When La2Pd17 in R-3m is calculated with DFT-r2SCAN, the interband ε_2 at 0.5 eV is 83, the interband ε_2 at 0.75 eV is 63, the interband ε_2 at 1 eV is 44, the interband ε_2 at 1.25 eV is 33, the interband ε_2 at 1.5 eV is 27 and the interband ε_2 at 2 eV is 19.
We ran r²SCAN+U on K₂BaNpF₈ (potassium barium neptunium fluoride) in I4̄m2 and found that its 3p orbital population per K atom (occupied states) is 6.0, its normalized first moment of the occupied K 3p projected density of states about the VBM is -10.99 eV, its 5p orbital population per Ba atom (occupied states) is 5.9, its normalized first moment of the occupied Ba 5p projected density of states about the VBM is -10.21 eV, its 6d orbital population per Np atom (occupied states) is 1.1 and its normalized first moment of the occupied Np 6d projected density of states about the VBM is -4.02 eV.